Computed values

1. ZrGa (Cmcm): r2SCAN+SOC (remark: doubtful: it includes the strain energy of another functional's geometry) formation energy -0.73 eV per atom
2. Ru₂Co₂Ni (I4mm, #107): PET-OMat-S (machine-learned potential) formation energy 0.16 eV per atom
3. VPd₃ (Pm3̄m, #221): rSCAN (remark: doubtful: it includes the strain energy of another functional's geometry) formation energy -0.26 eV per atom
4. Sr₃HgSb₂O₉ (P3̄m1, #164): DFT (LDA) (remark: doubtful: it includes the strain energy of another functional's geometry) formation energy -2.27 eV per atom